Al6PAs2Sb3 in P3m1, +2.25% isotropic strain within the (0001) plane | PET-OMat-S (machine-learned potential) | lowest zone-centre optic mode frequency (negative when imaginary): 36.79 cm^-1